formula & space group & system & theory & remark & result \\
\hline
SiMe4 adsorbed on Si0.5Ge0.5(100)-(2×1), with one H on each dimer atom & - & coverage 0.82 per nm², intact & r²SCAN+rVV10 & one random arrangement of the alloy & deformation energy of the surface 0.00 eV; deformation energy of the adsorbate 0.00 eV; interaction energy of the deformed adsorbate and surface -0.30 eV; nonlocal dispersion term of the adsorption energy -0.25 eV \\
wurtzite AlN & No. 186 & V_Al defect, charge -2, spin 1/2, about Cs symmetry, nucleus: N with 3 Al at 1.87 to 1.88 Å, with the most spin & DFT-HSE06 & - & net p spin on the atom (in its PAW sphere) 0.512 electrons \\